Calculated properties

Calculations on a Ga atom (bonded to 4 O at 1.83 to 1.84 Å) in amorphous InGaZnO4 (defect-free, quenched sample 6) with r2SCAN with semicore states (remark: such values missed their lab check; a learned potential made the glass) yield a C_Q (e²qQ/h) of ⁷¹Ga of 10.2 MHz. Calculations on the step running along the [010] direction on the (100) facet of Rh (space group Fm3̄m) (unreconstructed, one layer high, from the vicinal (301) surface with terraces 5.7 Å wide) with PBEsol yield a step relaxation energy per period (unrelaxed minus relaxed) of 77 meV, a total coordination deficit per step period relative to the terraces (r_cut = 3.20 Å) of 2, a repeat distance along the step of 3.77 angstrom and a step height of 1.89 angstrom. Calculations on substitutional P on the O site in MgO (net spin 2 μB at charge +1 and 1 μB at charge 0) with HSE06 (remark: the carrier changes its orbital on the way; such barriers missed their lab check, and real ones can be far lower) yield a nonradiative hole capture barrier in the Marcus approximation, charge state 0 before capture of 0.29 eV. With r2SCAN, we obtain for an O atom (bonded to 4 In; 2.84 Å from the defect) at interstitial H (charge +1; as a hydroxyl; nearest metals In at 2.6 Å, In at 2.7 Å, In at 2.7 Å, In at 2.8 Å and In at 3.0 Å) in amorphous In-Zn oxide (In:Zn = 5:1) (remark: not checked against measurements; a learned potential made the glass; without the cell's charged background, about 0.2 eV higher per unit of positive charge; with the core hole its sign may differ) an O 1s BE shift (initial state only) vs. mean O BE of the defect-free film of 0.48 eV and an initial-state oxygen 1s core-electron binding energy minus that of the same atom without the defect of 0.08 eV. Calculations on cyclo[C(CH₂CH₃)CH₂CH₂CH₂CH]/RuAl(100) adsorption system (Al-terminated surface) with rev-vdW-DF2 (remark: this method missed its lab check on binding energies) yield a harmonic free energy of adsorption at 10 Pa and 200 °C of 0.35 eV, a harmonic free energy of adsorption at 10 Pa and 300 °C of 0.64 eV and a harmonic free energy of adsorption at 10 Pa and 400 °C of 0.92 eV. With PBE0-D3(BJ)//ωB97X-D3(BJ), we obtain for the gas-phase dissociative electron attachment e⁻ + AlH2(tBu) → AlH2 + tBu⁻ (remark: not checked against measurements) a thermodynamic energy threshold E_thr at 0 K of 2.92 eV. With r2SCAN+rVV10, we obtain for the reaction HF(g) → HF(surface, split or whole) on AlN(10-10), with one F on each top Al and one H on each top N, after adsorbing 2.2 HF per nm² (0.93 nm² cell) (remark: not checked against measurements; a rebuilt layer, which a real surface needn't reach) an integral reaction energy at this coverage, averaged from zero coverage of -1.07 eV and an interval-averaged reaction energy (coverage from 1.1/nm² to the current coverage) of -1.59 eV. Calculations on Mo in an interstitial position in GaAl₇N₈ (space group Cm) (an ordered alloy, in the growth that favours it most, with chemical potentials relative to the elements of -0.16 eV for Mo) with r2SCAN with HSE06 band edges (remark: a lower state may be missing; the guest may have taken a host atom's site; an unsure finite-size correction; not checked against measurements) yield an E_form at the VBM (q = +5) of 0.23 eV.